compound & symmetry & functional & result \\
\hline
RbSbO3 & #148 & HSE06 & computed band gap Eg 4.5 eV \\
AlGe3N5 & #33 & r2SCAN & formation energy per atom -0.4 eV per atom \\